Crystal	Symmetry	System	Theory	Result
tetragonal Nb2W2GeSi7	No. 99	-	PET-MAD-S 1.6 (machine-learned potential)	E_form -0.33 eV per atom
tetragonal ZnAgAu2	No. 123	external pressure of 6 GPa	HSE06	density of states N(E) averaged over approximately EF ± 0.2 eV 0.236 states/eV per atom; mean Fermi velocity ⟨vF⟩ 12.32 10⁵ m/s
cubic CaNaSb	No. 216	-	PET-OMat-S+D3(BJ) (machine-learned potential)	volume 32.0 Å³/atom
tetragonal ZrGeO4	No. 88	-	r²SCAN	E_form -2.80 eV per atom